Calculated properties

At the MVS level, ferberite (iron tungstate) (space group P2/c) (+0.75% biaxial strain in the (001) plane) shows a calculated bandgap of 0.00 eV. According to GGA-PBEsol, cubic K2TaAlO6 (space group Fm-3m) (-4.5% uniaxial strain along [001]) has a calculated bandgap of 0.00 eV. At the HSE level, triclinic Mg2MnN3 (space group P-1) (-2% uniaxial strain along [001]) (remark: doubtful: the k-points may have missed a band edge, or a crossing of bands) shows a calculated bandgap of 2.09 eV. At the r²SCAN level, orthorhombic AlPb2NbO6 (space group Amm2) shows a calculated bandgap of 1.83 eV. At the r²SCAN level, MgTi2O4 spinel (space group Fd-3m) (-2.4% biaxial strain in the (111) plane) shows a calculated bandgap of 0.00 eV. According to LAK, orthorhombic Ta5Mo (space group Cmmm) (at 16 GPa) has a calculated bandgap of 0.00 eV. According to HSE06+D3(BJ), trigonal NbWMoS6 (space group P3m1) (-1.5% uniaxial strain along [11-20]) has a calculated bandgap of 0.00 eV. At the sX-LDA level, rhombohedral KScBi2O6 (space group R3) (R3 order with 25% unlike pairs) shows a calculated bandgap of 3.02 eV.